DFT results

| Compound | Space group | Case | Method | Calculated band gap [eV] |
|---|---|---|---|---|
| cubic Ba$_2$NiMoSe$_6$ | Fm$\bar{3}$m | at 3 GPa | DFT (PBEsol) | 0.00 |